tetragonal CaGa2SiN4 in I-42m, tetragonal by r2SCAN (remark: without LO-TO splitting) -> ω_max(Γ) 830 1/cm
orthorhombic TiV2Co6Sn3 in Immm, orthorhombic, P = 16 GPa by PET-OMat-S (machine-learned potential) (remark: without LO-TO splitting) -> ω_max(Γ) 296 1/cm